InBPAs (Pmm2) | rev-vdW-DF2 | mean density of states in a window of roughly ±0.2 eV centred on EF: 0.094 states/eV per atom
AlB3As4 (R3m) | DFT (PBEsol) | mean density of states in a window of roughly ±0.2 eV centred on EF: 0.085 states/eV per atom